Simulation summary

Q: What does PBEsol give for the tantalum niobium nitride TaNb2N3 (P-6m2, hexagonal) (remark: doubtful)?
A: The density of states within about 0.2 eV of the Fermi level is 0.090 states/eV per atom.